Computed values

F-terminated amorphous Al₂O₃ (7.2 F nm⁻²), surface Al atom (bonded to 3 O and F, and to Cl of the adsorbate; 3.0 Å below the adsorbate-free surface's top heavy atom) beside intact adsorbed TiCl4, surface concentration Γ = 0.90 nm⁻² / HSE06 ΔSCF on r²SCAN+rVV10 geometries (remark: its lab check passed, but had no case like this; one small patch, and a learned potential made the glass; the surface is metastable, as it has a lower form; partly dissociated, with a bond stretched by over 18%; its calibration, in a metal, may not carry over; a bond of the surface opens) / Al 2p3/2 binding energy (referenced to the vacuum level of the adsorbate-free surface, calibrated to one measured line): 81.17 eV